{"compound": "a single Ni adatom at an A step (with a square microfacet) of Rh(111)", "method": "transition-state theory on PBEsol", "remark": "the same calculation in r2SCAN+rVV10 missed its lab check on barriers", "rate per path of hopping on the terrace (25 °C) [s⁻¹]": 7.6e+09, "rate per path of hopping on the terrace (100 °C) [s⁻¹]": 2.4e+10, "rate per path of hopping on the terrace (250 °C) [s⁻¹]": 9.2e+10}